Computed values

C on B's site next to C on B's site in BN in F-43m (charge +1, spin 1/2, about Cs symmetry, nucleus: B with 4 N at 1.55 to 1.60 Å, 2.56 Å from the atom with the most spin, mean of 2 alike) was studied in DFT-HSE06 (remark: in a test radical the isotropic part was over 25% off the all-electron value), where its principal ¹¹B hyperfine coupling constant of smallest magnitude equals 3.78 MHz, its intermediate-magnitude principal value of A(¹¹B) equals 4.54 MHz, its principal ¹¹B hyperfine coupling constant with the largest absolute value equals 7.85 MHz and its part of the ¹¹B hyperfine constant a_iso due to core-electron spin polarization equals -0.75 MHz.